DFT results

## NiAs-type scandium monotelluride (space group P6<sub>3</sub>/mmc)
isotropic Eliashberg theory in PBEsol, with spin-orbit coupling results
superconducting temperature by isotropic Eliashberg theory, with spin-orbit coupling: 0.1 K

## ZrTaC<sub>2</sub> (space group R-3m)
isotropic Eliashberg theory in PBEsol, with spin-orbit coupling results
superconducting temperature by isotropic Eliashberg theory, with spin-orbit coupling: 2.7 K

## Ba<sub>3</sub>Pd<sub>6</sub>In<sub>5</sub> (space group Immm)
isotropic Eliashberg theory in PBEsol, with spin-orbit coupling results
superconducting temperature by isotropic Eliashberg theory, with spin-orbit coupling: 0.4 K

## Nb<sub>2</sub>Te<sub>2</sub>Se (space group P2<sub>1</sub>/m)
isotropic Eliashberg theory in PBEsol, with spin-orbit coupling results
superconducting temperature by isotropic Eliashberg theory, with spin-orbit coupling: 1.5 K